Calculated properties

Calculations on the Σ7 (321)[-111] symmetric tilt grain boundary in bcc Mo (0 K tensile test normal to the GB at fixed cross section, bicrystal model with 30 sites, 2.7 Å smallest width and 13 Å GB spacing, plane waves up to 450 eV, elongation relative to the clean bicrystal, tension positive) with r2SCAN (remark: not fully relaxed) yield a normal stress at 10.5% strain of 15.9 GPa and a normal stress at 12% strain of 15.0 GPa.